formula  symmetry  case  measured  theory  result
Zr$_2$Tc$_2$C$_3$  C2/m  (31$\bar{1}$) surface  -  GGA-PBEsol  E$_{vac}$ − E$_F$ 3.86 eV
InCrTe2  P-3m1  (0001) surface  -  r²SCAN  surface energy per unit area 0.13 J/m²
ordered Mg$_{0.5}$Zn$_{0.5}$Se  R3m  -  -  r²SCAN+rVV10  V/N 24.2 Å³ per atom
Ti3W2ReSi12  P2  -  -  r²SCAN  V/N 13.5 Å³ per atom
Bi$_2$TeS$_2$  R3m  -  -  HSE06  calculated VBM–CBM gap 1.15 eV
Nb$_2$V$_2$C$_3$  C2/m  -  -  r²SCAN  shear modulus 145 GPa; elastic modulus 362 GPa
BaSrMg2Zn2P4  P21/m  -  -  r²SCAN+rVV10  shear modulus 45 GPa; elastic modulus 108 GPa
RbNaMgCl$_4$  P2$_1$/c  -  -  r²SCAN  ρ 2.56 g cm⁻³; formation energy ΔE$_{cp}$ relative to the most competing phases 31 meV per atom; cohesive energy per atom 3.41 eV/atom
Ti$_2$InC MAX phase  -  -  -  GGA-PBEsol  phonon contribution to the resistivity at T = 300 K along the best-conducting axis 8.35 μΩ-cm; electrical resistivity anisotropy ratio (max/min) 4.71; electron-phonon resistivity at 77 K in the Ziman approximation 1.01 μΩ-cm; temperature coefficient of the phonon-limited resistivity at 300 K 0.430 % per K; Drude transport lifetime τ$_{tr}$ at T = 300 K 34.3 fs; plasma frequency (PBEsol) 3.55 eV
β-Al$_2$TiO$_5$  Cmcm  (011) surface  -  r²SCAN  VBM depth below vacuum 7.19 eV
LiPd$_3$H$_4$  Pm$\bar{3}$m  -  -  r²SCAN  shear modulus 47 GPa; elastic modulus 127 GPa
Pt2HfO6  P-31m  temperature: 300  -  r²SCAN  lattice thermal conductivity along [001] at 300 K obtained by solving the BTE with r2SCAN force constants 23.16 W/m·K
Mg3WON3  Pm-3m  -  -  r²SCAN  lowest of the three principal plasma energies 5.07 eV; ratio of the second-largest to the largest principal plasma energy 1; planar-surface α$_s$ 45 %; luminous transmittance in daylight (10 nm film) 88 %; plasmonic figure of merit −ε′/ε″ at 633 nm 0.00; 633 nm reflectivity 1 %
PtSiP$_4$  P2$_1$/c  -  -  r²SCAN  V/N 15.7 Å³ per atom
CaRh$_3$Ga$_2$  P6/mmm  -  -  r²SCAN  shear modulus 66 GPa; elastic modulus 172 GPa
Al$_3$Si$_{10}$P$_3$  Pmm2  carriers: holes  -  PBEsol, with the gap widened to HSE06's  ε$_∞$ (scissor-corrected to the HSE06 gap) 10.1; static relative permittivity ε$_r$ with the bandgap opened to match HSE06 11.0
KLuW$_2$O$_8$  P$\bar{3}$m1  -  -  r²SCAN  ρ 5.34 g cm⁻³; cohesive energy per atom 6.36 eV/atom
Cu2O(SeO3)  C2/m  -  -  r²SCAN+U  V/N 14.7 Å³ per atom
Pb$_2$Y$_3$SbTe$_8$  C2/m  -  -  r²SCAN, of the electrons alone, at long wavelengths  Δn 0.247; n 3.285
YZrN$_2$  P6$_3$/mmc  -  -  r²SCAN+rVV10  net spin moment 0.00 μ_B/atom
BeCd2ZnAs8  P1  -  -  r²SCAN+rVV10  V/N 23.9 Å³ per atom
Ca$_2$HfSnO$_6$  R3  -  -  r²SCAN  bulk modulus B$_0$ 139 GPa
ZrGe2O6  P42/mnm  -  -  DD-r²SCANH with spin-orbit coupling  excess of the smallest direct bandgap over the fundamental bandgap at the DD-r2SCANH level 0.00 eV
Cs$_4$LiSn$_8$TeI$_3$Cl$_{16}$  P1  -  -  HSEsol  E$_{form}$ -1.25 eV/atom
Ba$_{13}$GeO$_{14}$  P2$_1$/m  -  -  r²SCAN  V/N 21.1 Å³ per atom
TiAl$_7$  P4/nmm  spin-orbit: if heavy  -  linear response in r²SCAN  electron-phonon coupling strength 0.34
Tl$_4$SnTe$_3$  I4/mcm  temperature: 600, bands: hse06  -  Boltzmann transport with scattering in proportion to the density of states (r²SCAN's bands fitted to HSE06's, with spin-orbit coupling)  Seebeck coefficient α (no doping, 600 K, 1/τ ∝ DOS) -111 uV/K
TiW$_3$P$_4$  P$\bar{6}$m2  -  -  Meep, on r²SCAN  polarization extinction ratio (PER) of the wire grid at 365 nm 34.0 dB; wire-grid polarizer transmittance at 365 nm 64 %
Sc2MgB4N  R-3m  spin-orbit: if heavy  -  phonons alone in r²SCAN, at 300 K  electron-phonon resistivity ρ$_e$-ph at T = 300 K 16.48 μΩ-cm; conduction-electron mean free path at 300 K calculated with r2SCAN plus any correction for spin-orbit interaction 14.6 nm
M'-type YTaO$_4$  -  -  highest zone-centre phonon 818 cm⁻¹ (M' (modified monoclinic), powder, Raman-active modes only, Raman spectroscopy)  r²SCAN  highest Γ-point phonon frequency without LO–TO splitting 815 1/cm; wavenumber of the most intense Raman band in the 700–1400 cm⁻¹ region 815 1/cm; Raman efficiency of the most intense line between 700 and 1400 cm⁻¹ 202.0 10⁻⁹ per cm and steradian; integrated intensity of the strongest Raman peak between 700 and 1400 cm⁻¹ relative to the whole spectrum 28 %; total Raman scattering efficiency in the 700–1400 cm⁻¹ range (excluding LO modes) 202.0 10⁻⁹ per cm and steradian
NaSr$_6$Mg$_{23}$  Fm$\bar{3}$m  (210) surface  -  r²SCAN  surface energy per unit area 0.64 J/m²
BaLaThCuAu$_2$Bi$_4$  Cc  -  -  HSE06  calculated minimum direct band gap 0.66 eV